sodium silver oxide (Na3AgO2) (space group No. 72) | HSE06 hybrid DFT | calculated band-gap energy 2.27 eV
Tl3NbS4 (space group I-43m) | DD-r²SCANH with spin-orbit coupling | calculated band-gap energy 2.95 eV; vs expt.: optical gap 2.5 eV (optical transmittance edge)